Computed values

When a Zn atom (neighbours O at 1.89, 1.96 and 2.02 Å; H at 1.68 Å; nearest metal Zn at 2.73 Å; 1.68 Å from the defect) at an O vacancy holding one H (charge +1; as H on metal; the missing O was bonded to 1 In and 3 Zn; nearest metals Zn at 1.7 Å, In at 1.9 Å, Zn at 2.2 Å, Zn at 2.7 Å and In at 3.3 Å) in amorphous oxide of In and Zn in the atomic ratio 1:2 is calculated with LAK ΔSCF on r²SCAN geometries (remark: not checked against measurements; a learned potential made the glass; without the cell's charged background, about 0.2 eV higher per unit of positive charge), the EB(Zn 2p) − ⟨EB(Zn 2p, defect-free film)⟩ is 0.61 eV.